Computed values

Calculations on dicarbonyl(cyclopentadienyl)(ethyl)ruthenium adsorbed on amorphous SiO2 surface with an OH density of 4.1 nm⁻² (1.45 nm² cell, gas at 10 Pa) with transition-state theory on r²SCAN+rVV10 (remark: not checked against measurements; one patch of a glass that a learned potential made; the slab has a lower form) yield a log10 of the equilibrium fractional coverage by the intact molecule, ignoring reactions (250 °C) of -5.8.

With transition-state theory on rev-vdW-DF2//r²SCAN+rVV10, we obtain for diethyl disulfide adsorbed on clean (0001) facet of Ru (1.01 nm² cell, gas at 10 Pa) (remark: this method missed its lab check on desorption) a log10 of the equilibrium fractional coverage by the intact molecule, ignoring reactions (250 °C) of -6.3.

Calculations on H2 adsorbed on amorphous Si3N4 with 4.3 NH2 and 4.3 NH per nm², carrying the product of Mo(CO)6 → Mo(CO)5* + CO (1.16 nm² cell, gas at 10 Pa) with transition-state theory on ωB97M-V//r²SCAN+rVV10 (remark: not checked against measurements; one patch of a glass that a learned potential made; the slab has a lower form) yield a log10 of the equilibrium fractional coverage by the intact molecule, ignoring reactions (250 °C) of -7.4.